- 1T-GeSe2 (space group P-3m1), on the lattice of SnSe2: DFT (LDA) (remark: doubtful) electronic density of states near the Fermi level (within about 0.2 eV) 0.368 states/eV per atom